DFT results

CrNbN2 (P4/mmm) (spins alternating (001) planes) was studied in DFT-PBEsol, where its V/N equals 9.6 Å³ per atom.